Calculated properties

Crystal	Symmetry	System	Theory	Remark	Substitution energy E_sub [eV]
Rb2PtCl4	P4/mmm	Au substituting for Pt, 1 in 4	PET-OMat-S (machine-learned potential)	-	0.61
NaBaPdH3	#194	sodium-site lithium, on 1 of 6 sublattice sites	revPBE	doubtful: it includes the strain energy of another functional's geometry	-0.22